Computed values

(101) surface of α-cristobalite SiO2 with 4.9 Q³ silanols/nm², band of the antisymmetric deformation of CH3 bonded to two Al (2 modes per cell) at the reacting site after the step O-SiMe3* + Al2Me6 → O-Al2Me5* + SiMe4 (earlier: SiMe3(NMe2) binds at O-H and loses NMe2 as HNMe2), 1.6 nm² cell; DFT (PBEsol) (remark: not checked against measurements; the product may have lower forms); infrared intensity (per cell, field normal to the surface) 0.9 km/mol
H-covered Si(001)-2×1, band of the Si-H stretch of SiH bonded to two Si and Sn (one mode per cell) at the reacting site after the step H* + H* → H2(g) (at neighbouring atoms of two dimers in one row (Si-H and Sn-H)), 2.4 nm² cell; DFT (PBEsol) (remark: not checked against measurements; the product may have lower forms; rough, from few k-points); infrared intensity (per cell, summed over both in-plane directions) 55 km/mol
hydroxylated α-Al2O3(0001) slab bearing 15.3 bridging OH per square nanometer of surface, band of the antisymmetric C-H stretch of CH3 bonded to Si (6 modes per cell) at the reacting site before the step O-SiMe3* + Al2Me6 → O-Al2Me5* + SiMe4 (earlier: SiMe3(NMe2) binds at O-H and loses NMe2 as HNMe2), 1.4 nm² cell; r2SCAN+rVV10 (remark: not checked against measurements); infrared intensity (per cell, field normal to the surface) 32 km/mol
hydroxylated monoclinic HfO2(-111) with terminal and bridging OH densities of 2.3 and 2.3 nm⁻² respectively, band of the bend of OH bonded to two Hf (the higher in wavenumber of 2 such; 2 modes per cell) at the reacting site before the step O-H* + SiCl4 → O-SiCl3* + HCl, 1.3 nm² cell; rev-vdW-DF2 (remark: not checked against measurements); infrared intensity (per cell, field normal to the surface) 1.4 km/mol
NH2/NH-terminated β-Si3N4(0001) (6.0 NH2 nm⁻², 6.0 NH nm⁻²), band of the rock of CH3 bonded to Si (the highest in wavenumber of 3 such; 2 modes per cell) at the reacting site after the step N-H* + SiMe3Cl → N-SiMe2Cl* + CH4, 1.5 nm² cell; r2SCAN+rVV10 (remark: not checked against measurements; the product may have lower forms); infrared intensity (per cell, field normal to the surface) 4.6 km/mol
amorphous InGaZnO4 surface carrying 6.9 × 10¹⁴ OH/cm², band of the bend of OH bonded to two Zn (one mode per cell) at the reacting site after the step O-H* + WF6 → O-WF5* + HF, 1.2 nm² cell; DFT (PBEsol) (remark: not checked against measurements; one small patch, and a learned potential made the glass; the product may have lower forms); infrared intensity (per cell, field normal to the surface) 11 km/mol
Ge(100)-2×1 saturated with one OH and one H per dimer (OH groups aligned on one side of the row), band of the O-H stretch of OH bonded to Ge (one mode per cell) at the reacting site after the step O-H* + Hf(NEtMe)4 → O-Hf(NEtMe)3* + HNEtMe, 1.3 nm² cell; DFT (PBEsol) (remark: not checked against measurements; the product may have lower forms); infrared intensity (per cell, field normal to the surface) 4.2 km/mol